Calculated properties

Task: estimate the HISS result for a near-interface V_O–H defect in the o-Hf<sub>0.5</sub>Zr<sub>0.5</sub>O<sub>2</sub>(100)/a-SiO<sub>2</sub> stack (d = 1.8 Å from interface 1, in the o-Hf<sub>0.5</sub>Zr<sub>0.5</sub>O<sub>2</sub> region) (remark: one site in one model; the defect moves or rebonds away from this site; the passivant doesn't stay bonded at the defect; includes a wider rearrangement of the stack; its depth differs with its charge; not checked against measurements).
Answer: binding energy (positive if bound) relative to a free H atom (charge +2 before and after) 0.42 eV

Q: What does r2SCAN give for the 11 O atoms (those within 4 Å of the defect) at an O vacancy (charge 0; the missing O was bonded to 1 In and 2 Ga; nearest metals In at 1.5 Å, Ga at 1.6 Å, Ga at 2.4 Å, Zn at 2.7 Å and In at 3.4 Å) in a-InGaZnO (In:Ga:Zn = 3:1:1) (remark: not checked against measurements; a learned potential made the glass)?
A: The mean initial-state O 1s binding-energy shift (relative to the same atoms without the defect) is 0.08 eV.

Task: estimate the HSE06 result for a defect pair of hafnium replacing aluminum and gallium replacing aluminum in θ-Al<sub>2</sub>O<sub>3</sub> (charge 0, spin 1/2, on the Al site with 4 O at a mean 1.77 Å and the Al site with 6 O at a mean 1.93 Å, about C1 symmetry, nucleus: O with 2 Al at 1.77 to 1.83 Å and 1 Hf at 2.03 Å, 2.03 Å from the atom with the most spin) (remark: this charge is never the stable one).
Answer: principal ¹⁷O hyperfine value (smallest in size) -19.8 MHz, principal ¹⁷O hyperfine value (middle in size) -20.3 MHz, principal ¹⁷O hyperfine value (largest in size) -41.4 MHz and core-polarization part of the isotropic ¹⁷O hyperfine coupling 4.18 MHz

Task: estimate the PBEsol ΔSCF on r2SCAN+rVV10 geometries result for an O atom (in C4H10GaO3; bonded to 2 O; accepting an H bond from O) of the adsorbed product of the step O-GaEt2* + O3 → O-GaEt(CH2CH2-OOOH)* (earlier: GaEt3 binds at O-H and loses Et as C2H6) on OH-terminated β-Ga<sub>2</sub>O<sub>3</sub>(010) with 5.8 terminal and 5.8 bridging hydroxyls per nm² (θ = 0.73 nm⁻²) (remark: its lab check passed, but had no case like this; the product may have lower forms; less sure, as electrons probably drifted into a level that the hole pulls down).
Answer: core-level O 1s binding energy (from the vacuum level of the adsorbate-free surface, calibrated to one measured line) 540.03 eV and core-level O 1s binding-energy shift (relative to the substrate's own line) 4.26 eV

Q: What does LC-ωPBE-D3(BJ)/SMD//B3LYP-D4 give for the aqueous cleavage of the Ge-H bond of Ge(GeH3)3-H (a cluster model of germanium) by HF with H3O⁺ (1 M pre-complexed etchant, +3 explicit H2O, direct reaction, no adduct formed) (remark: this method missed its lab check; the change with temperature is unreliable; ωB97M-V's barriers for Ge and SiGe are far above those from measured etch rates)?
A: The log10 of the Eyring rate per bond in s⁻¹ (80 °C, 1 mol/L of preassociated etchant) is -8.7.

Task: estimate the LAK on r2SCAN geometries result for a Zn atom (bonded to 4 O at 1.99 to 2.01 Å) in amorphous indium-zinc oxide (1:1 In:Zn) (quenched sample no. 7, free of defects) (remark: such values missed their lab check; a learned potential made the glass).
Answer: quadrupole coupling C_Q of ⁶⁷Zn 10.7 MHz

Q: What does LAK on r2SCAN geometries give for GaP (F-43m) with Cd on 3.12% of the Ga sites (7.7×10²⁰ cm⁻³) (periodic array of neutral dopants, at the undoped r2SCAN lattice, no spin-orbit coupling) (remark: the same calculation in HSE06 missed its lab check)?
A: The calculated change in the band gap (undoped host with as many holes in jellium) is 0.021 eV, the optical effective mass (undoped host with as many holes in jellium) is 0.489 m_e and the unscreened plasma energy (undoped host with as many holes in jellium) is 1.48 eV.

Q: What does HSE06 give for a Hf atom (bonded to 6 O at 1.95 to 2.42 Å; 2.2 Å from the defect's centre; 5.0 Å into the amorphous HfO2 from the other interface) at an O vacancy (charge +2; 5.5 Å into the amorphous HfO2 from the interface) in a stack of amorphous HfO2 on amorphous In3GaZn2O8 (remark: one small model of the interface; includes a wider rearrangement of the stack; atoms move off their sites)?
A: The intrinsic-atomic-orbital (IAO) charge of Hf (ground state) is 1.54 e.

Q: What does r2SCAN+rVV10 give for S adsorbed on clean Ru(10-10), coverage 1.1 nm⁻² (surface area of 0.92 nm² per cell) (remark: from a provisional projection; r2SCAN+rVV10's magnetism here may be an artefact)?
A: The mean ICOHP of the intact back bonds to Ru before the modification (surface Ru bonded to 1 S of the added atoms) is -1.60 eV and the mean ICOHP of the intact back bonds to Ru after the modification (surface Ru bonded to 1 S of the added atoms) is -1.48 eV.

Q: What does harmonic transition-state theory on RPBE//rev-vdW-DF2 give for the reaction TaHCp2* → TaCp2* + H* on N-terminated ε-TaN(10-11) (remark: an adsorbate's ring lies on the surface, and has nearly left its metal)?
A: The log10 of the forward rate constant in s⁻¹ (200 °C) is 8.5, the log10 of the forward rate constant in s⁻¹ (300 °C) is 9.4 and the log10 of the forward rate constant in s⁻¹ (400 °C) is 10.0.

Task: estimate the HSE06 on r2SCAN geometries result for a Ga atom (with a share of the trapped electrons; neighbours O at 1.86, 1.89 and 1.94 Å; nearest metal Ga at 2.47 Å; 3.79 Å from the defect) at interstitial H (charge -1; as a hydroxyl; nearest metals Zn at 2.4 Å, Zn at 2.5 Å, Ga at 2.6 Å, Zn at 2.7 Å and Ga at 3.2 Å) in amorphous gallium-zinc oxide (1:2 Ga:Zn) (remark: such values missed their lab check; a learned potential made the glass; the structure isn't a minimum in HSE06; metals trap two of the electrons, and in HSE06 such forms are almost never as stable as charge +1; includes a lasting rearrangement of the glass).
Answer: quadrupole coupling C_Q of ⁷¹Ga -21.8 MHz and field-gradient asymmetry η 0.25

Q: What does r2SCAN give for an added Co atom in a-Al<sub>3</sub>O<sub>3</sub>N (average of the lowest-energy sites of the cells) (remark: not checked against measurements; a learned potential made the glass)?
A: The transition level above valence band (+3/+2) is 0.40 eV, the transition level above valence band (+2/+1) is 1.22 eV, the transition level above valence band (+1/0) is 2.97 eV and the transition level above valence band (0/-1) is 3.55 eV.

Q: What does rev-vdW-DF2 give for the reaction MoCp(CO)2(NO)* → Mo(CO)2(NO)* + (Cp)* on Mo(321) precovered with 10.8 NH per nm² (in-plane cell area 1.67 nm²) (remark: this method missed its lab check on clean surfaces' barriers; the surface itself rearranges; an adsorbed state may be short-lived; it may split as it lands; the barrier may be far too high, as the path may not begin at the reactant's lowest pose; only an estimate, as no saddle converged)?
A: The activation barrier from the adsorbed reactant is 2.04 eV.

Task: estimate the r2SCAN+rVV10 result for SrO-ended tetragonal SrTiO<sub>3</sub>(001) after HF adsorption at 9.9 per nm² on the bare surface (surface area of 1.21 nm² per cell) (remark: a rebuilt layer, which a real surface needn't reach).
Answer: mean Bader charge (added F bonded to 2 Sr) -0.84 e and mean F-Sr bond length (added F bonded to 2 Sr) 2.448 Å

Q: What does G0W0@ωB97X-D3(BJ)//ωB97X-D3(BJ) give for gaseous Zn(nBu) (name: butylzinc) (remark: not checked against measurements)?
A: The binding energy of occupied level 13 (counted from the highest, with levels of like energy grouped) is 20.8 eV, the binding energy of occupied level 14 (counted from the highest, with levels of like energy grouped) is 22.9 eV and the binding energy of occupied level 15 (counted from the highest, with levels of like energy grouped) is 25.1 eV.

Q: What does rev-vdW-DF2 give for the reaction CH3OH* + Cl* → CH3O* + HCl* on Rh(211) precovered with 5.6 Cl per nm² (1.07 nm² cell)?
A: The O-H distance in the transition state (breaking bond) is 2.36 Å, the H-Cl distance in the transition state (forming bond) is 1.32 Å, the magnitude of the transition state's imaginary frequency (rigid slab) is 307 cm-1, the net Bader charge on the adsorbate in the transition state is -0.28 e and the zero-point correction to the forward barrier is -0.12 eV.

Q: What does r2SCAN+rVV10 give for polar Pca2₁ HfO<sub>2</sub> containing Ho on 18.8% of cation sites together with compensating O-site vacancies on 4.69% of O sites (zero external stress, random alloy modelled by one Hf<sub>26</sub>Ho<sub>6</sub>O<sub>61</sub> SQS) (remark: the polar phase is strongly distorted)?
A: The effective coordination number of Ho is 7.0, the mean bond length of Ho is 2.301 Å, the effective coordination number of Hf is 6.5, the mean bond length of Hf is 2.126 Å, the effective coordination number of O is 3.4 and the mean bond length of O is 2.149 Å.

Q: What does PBEsol on HSE06 geometries give for interstitial H (charge -1; 0.7 Å into the amorphous SiO2 from the interface at the Si face (0001) of 4H-SiC; nearest its centre are H at 0.0 Å, Si at 1.5 Å and H at 2.0 Å) in a stack of nitrided SiO2 on the polar faces of 4H-SiC (remark: atoms' shifts narrowly missed their lab check; one small model of the interface)?
A: The initial-state Si 2p binding-energy shift caused by the defect (one atom 1.5 Å from the defect's centre) is -0.82 eV, the initial-state C 1s binding-energy shift caused by the defect (mean over 2 atoms 2.7 Å from the defect's centre) is -0.63 eV, the initial-state C 1s binding-energy shift caused by the defect (one atom 2.8 Å from the defect's centre, the lower in value of 2 sorts there) is -1.26 eV, the initial-state C 1s binding-energy shift caused by the defect (one atom 2.8 Å from the defect's centre, the higher in value of 2 sorts there) is 0.35 eV, the initial-state O 1s binding-energy shift caused by the defect (one atom 3.0 Å from the defect's centre) is -0.32 eV and the initial-state O 1s binding-energy shift caused by the defect (one atom 3.1 Å from the defect's centre) is -0.41 eV.

Task: estimate the PBEsol ΔSCF on HSE06 geometries result for an O atom (bonded to 1 H at 0.96 Å and 3 Zr at 2.24 to 2.50 Å; bonded to the added H; 1.8 Å into the amorphous ZrO2 from the interface) at interstitial H (charge +1; 0.9 Å into the amorphous ZrO2 from the interface) in a stack of all-amorphous ZrO<sub>2</sub>-on-SiO<sub>2</sub> stack (remark: atoms' shifts narrowly missed their lab check; one small model of the interface; includes a wider rearrangement of the stack).
Answer: core-level O 1s binding-energy shift (relative to the same atom without the defect) 1.79 eV, initial-state part of the O 1s shift (relative to the same atom without the defect) 0.87 eV and final-state (screening) part of the O 1s shift (relative to the same atom without the defect) 0.92 eV

Task: estimate the r2SCAN result for a Ga atom (bonded to 4 O; 3.80 Å from the defect) at an O vacancy holding one H (charge +1; as H on metal; the missing O was bonded to 1 Ga and 2 Zn; nearest metals Zn at 1.6 Å, Zn at 1.9 Å, Ga at 2.8 Å, Ga at 3.2 Å and Ga at 3.4 Å) in amorphous gallium-zinc oxide (1:1 Ga:Zn) (remark: such values missed their lab check; a learned potential made the glass; includes a lasting rearrangement of the glass).
Answer: quadrupole coupling C_Q of ⁷¹Ga -17.1 MHz and field-gradient asymmetry η 0.49

Task: estimate the HSE06 result for a defect pair of antisite silicon on the nitrogen sublattice and carbon replacing nitrogen in β-Si<sub>3</sub>N<sub>4</sub> (charge +1, spin 1/2, on the N site with 3 Si at a mean 1.73 Å and the N site with 3 Si at a mean 1.73 Å, about C1 symmetry, nucleus: Si with 3 N at 1.73 to 1.76 Å and 1 C at 1.86 Å, 2.88 Å from the atom with the most spin) (remark: this charge is never the stable one; the isotropic part lacks core polarization).
Answer: isotropic ²⁹Si hyperfine coupling a -23.8 MHz and axial ²⁹Si hyperfine coupling b (A∥ = a + 2b) -1.49 MHz

Task: estimate the rev-vdW-DF2 result for the reaction Mo(N(CH3)2)4* + H* → Mo(N(CH3)2)3* + HN(CH3)2* on Si-terminated Mo5Si3(110) (remark: this method puts whole depositions too far uphill).
Answer: reaction energy (each species adsorbed separately) -0.86 eV

Task: estimate the DD-PBE0 on HSE06 geometries result for molybdenum replacing titanium in rutile TiO<sub>2</sub> in P4<sub>2</sub>/mnm (charge -1, spin 3/2, about D2h symmetry, nucleus: Mo with 6 O at 2.05 to 2.06 Å, part of the defect and with the most spin) (remark: transition-metal guests' couplings missed their lab check; the orbital term is left out, and may be large).
Answer: isotropic ⁹⁵Mo hyperfine coupling a 68.6 MHz and axial ⁹⁵Mo hyperfine coupling b (A∥ = a + 2b) 1.12 MHz

Q: What does r2SCAN+rVV10 give for perovskite BaZrO<sub>3</sub> with 1 V_Zr + 2 V_O per 8 f.u. (most stable configuration found, stress-free, Pm symmetry, pseudocubic setting (a ≤ b ≤ c)) (remark: not checked against measurements; the cell is polar, so this may be a frozen ferroelectric's response; includes local shifts around the defects)?
A: The ionic polarization from formal charges is 10.0 μC/cm².

Task: estimate the LAK on r2SCAN geometries result for an In atom (bonded to 4 O and 1 H; to 5 O without the defect; 2.02 Å from the defect) at interstitial H (charge -1; as H on metal; nearest metals Zn at 1.6 Å, In at 2.0 Å, In at 3.3 Å, In at 3.3 Å and Zn at 3.4 Å) in amorphous In-Ga-Zn oxide (In:Ga:Zn = 5:1:6) (remark: such values missed their lab check, which had only other elements; a learned potential made the glass; usually not the lowest form at this charge).
Answer: quadrupole coupling C_Q of ¹¹⁵In 276 MHz

Task: estimate the r2SCAN+rVV10 result for a surface Y atom (bonded to 5 O and F, and to Cl of the adsorbate; 1.4 Å below the adsorbate-free surface's top heavy atom; one of 2 alike) beside reacted MoO2Cl2 (split into ClMoO2 (on O and Y) and Cl (on Y)) on fluorinated bixbyite Y<sub>2</sub>O<sub>3</sub>(111) surface (3.1 bridging F/nm²) (θ = 0.52 nm⁻²) (remark: other products may be lower).
Answer: shortest bond length Y-O 2.24 Å, longest bond length Y-O 2.38 Å, bond length Y-F 2.70 Å and bond length Y-Cl (to the adsorbate) 2.97 Å

Task: estimate the r2SCAN+rVV10 result for the band of the Si-O stretch of OH bonded to Si (one mode per cell) at the reacting site after the step O-H* + GaMe3 → O-GaMe2* + CH4 on (101) surface of α-cristobalite SiO<sub>2</sub> with 4.9 Q³ silanols/nm² (in-plane cell area of 1.6 nm²) (remark: such values missed their lab check in r2SCAN+rVV10; the product may have lower forms).
Answer: harmonic wavenumber 921 cm-1 and harmonic wavenumber with D in place of H 925 cm-1

Q: What does r2SCAN-D4//ωB97X-D3(BJ) give for the reactant complex of the gas-phase reaction Hf(CH3O)(MeCp)2(CH3) + Si(O)(OSiH3)2 → Hf(OSi(OCH3)(OSiH3)2)(MeCp)2(CH3) (singlet; second reactant: a molecular model of a silanone, which is an Si=O; surface modeled: silica) (remark: not checked against measurements)?
A: The enthalpy at 298 K relative to the separated reactants is -178.9 kJ/mol.

Task: estimate the LAK on r2SCAN geometries result for an O atom (bonded to 3 In and 1 Zn; 3.52 Å from the defect) at interstitial H (charge +1; as a hydroxyl; nearest metals Zn at 2.3 Å, In at 2.5 Å, In at 2.6 Å, In at 2.8 Å and In at 2.9 Å) in amorphous indium-zinc oxide (1:2 In:Zn) (remark: such values missed their lab check; a learned potential made the glass; the sign means little, as η is near 1).
Answer: quadrupole coupling C_Q of ¹⁷O 1.78 MHz

Task: estimate the RPBE result for Si<sub>2</sub>H<sub>6</sub> on an otherwise clean Pd(111) surface (coverage 0.95 per nm², reacted: split into 2 × SiH (on Pd) and 4 × H (on Pd), 4 Si-H and 1 Si-Si bonds opened) (remark: the same calculation in r2SCAN+rVV10 missed its lab check).
Answer: reactive adsorption energy from the gas (negative if exothermic) -3.97 eV

Task: estimate the PBEsol on r2SCAN geometries result for an added Hf atom in a-W<sub>36</sub>Si<sub>14</sub>N<sub>50</sub> (largest interstitial voids as initial sites, relaxed, arithmetic mean over sites) (remark: the same calculation in r2SCAN missed its lab check; a learned potential made the glass; an estimate, as the glass settled further at some sites; single hops understate the barrier to diffusion).
Answer: solution energy at the easiest hop's saddle (against bulk Hf) -0.13 eV

Task: estimate the r2SCAN+rVV10 result for the reaction La-O + HCl → La-Cl + H-O of one molecule with one La-O bond in amorphous La2Si2O7 (at one 2.46 Å bond picked as typical, with the attacked La bonded to 6 O, and the leaving O to 1 Si and 2 La at angles of 120° and 132° to the bond, in the product) (remark: a learned potential made the glass; other bonds change too; the molecule falls apart with no barrier).
Answer: distance from the attacked La to the leaving O 4.97 Å, distance from the attacked La to the molecule's Cl 3.01 Å, distance from the molecule's Cl to the transferred H 2.13 Å and distance from the leaving O to the transferred H 0.97 Å